Calculated properties

At the r2SCAN+rVV10 level, the Tl$_{3}$S$_{2}$(10-2) surface (Pm) shows a surface energy of 0.3 J/m^2.